Simulation summary

Compound & Space group & Case & Theory & D(E) averaged from about 0.4 eV below to about 0.4 eV above EF [states/eV per atom] \\
\hline
Sr2Ag3Zn4Sn & C222 & Ni substituting for Zn (site 1 of 3), 1 in 12 & HISS & 0.350 \\